Calculated properties

An O atom (bonded to 1 In and 2 Ga; 3.28 Å from the defect) at an O vacancy (charge +2; the missing O was bonded to 1 Ga and 3 Zn; nearest metals Zn at 2.1 Å, Zn at 2.1 Å, Ga at 2.1 Å, Zn at 2.3 Å and Ga at 3.1 Å) in amorphous InGaZnO₄ was studied in LAK on r2SCAN geometries (remark: such values missed their lab check; a learned potential made the glass), where its ¹⁷O NMR quadrupolar coupling parameter C_Q equals 3.72 MHz.

Within HSE06 on r2SCAN geometries, an O atom (bonded to 3 Ga at 1.87 to 1.92 Å) in amorphous Ga₂O₃ (defect-free, quenched sample 4) (remark: such values missed their lab check; a learned potential made the glass) is found to have a ¹⁷O NMR quadrupolar coupling parameter C_Q of 5.41 MHz.

Within r2SCAN meta-GGA, an O atom (bonded to 3 In; 2.84 Å from the defect) at an O vacancy holding one H (charge +1; as H on metal; the missing O was bonded to 3 In and 1 Zn; nearest metals Zn at 1.9 Å, In at 2.2 Å, In at 2.4 Å, In at 2.6 Å and In at 3.5 Å) in a-InGaZnO (In:Ga:Zn = 2:1:1) (remark: such values missed their lab check; a learned potential made the glass) is found to have a ¹⁷O NMR quadrupolar coupling parameter C_Q of 6.30 MHz and an asymmetry parameter of the nuclear quadrupole interaction of 0.39.

An O atom (bonded to 1 Ga and 2 Zn; 3.34 Å from the defect) at interstitial H (charge -1; as a hydroxyl; nearest metals Zn at 2.4 Å, Zn at 2.4 Å, Ga at 3.1 Å, In at 3.4 Å and Ga at 3.4 Å) in a-InGaZnO (In:Ga:Zn = 1:1:4) was studied in HSE06 on r2SCAN geometries (remark: such values missed their lab check; a learned potential made the glass; metals trap two of the electrons, and in HSE06 such forms are almost never as stable as charge +1), where its ¹⁷O NMR quadrupolar coupling parameter C_Q equals 5.29 MHz.

Within r2SCAN meta-GGA, an O atom (neighbours In at 2.10 Å (which has 6 O), In at 2.11 Å (5 O), Zn at 2.14 Å (4 O), In at 2.18 Å (4 O); 2.7 Å from the defect) at an O vacancy (charge 0; the missing O was bonded to 3 In and 1 Zn; nearest metals Zn at 1.9 Å, In at 2.0 Å, In at 2.1 Å, In at 2.3 Å and In at 3.7 Å) in a-InGaZnO (In:Ga:Zn = 4:1:1) (remark: such values missed their lab check; a learned potential made the glass; it may ionize in a larger cell) is found to have a ¹⁷O NMR quadrupolar coupling parameter C_Q of 4.11 MHz and an asymmetry parameter of the nuclear quadrupole interaction of 0.83.

An O atom (bonded to 2 In and 1 Zn at 1.93 to 2.08 Å) in a-InGaZnO (In:Ga:Zn = 10:1:1) (defect-free, quenched sample 4) was studied in r2SCAN meta-GGA (remark: such values missed their lab check; a learned potential made the glass), where its ¹⁷O NMR quadrupolar coupling parameter C_Q equals 4.77 MHz and its asymmetry parameter of the nuclear quadrupole interaction equals 0.69.

An O atom (bonded to 3 In; 3.12 Å from the defect) at an O vacancy holding one H (charge +1; as H on metal; the missing O was bonded to 3 In; nearest metals In at 2.0 Å, In at 2.5 Å, Zn at 2.8 Å, In at 2.9 Å and In at 3.3 Å) in amorphous In-Ga-Zn oxide (In:Ga:Zn = 4:2:3) was studied in LAK on r2SCAN geometries (remark: such values missed their lab check; a learned potential made the glass; the sign means little, as η is near 1), where its ¹⁷O NMR quadrupolar coupling parameter C_Q equals 3.02 MHz.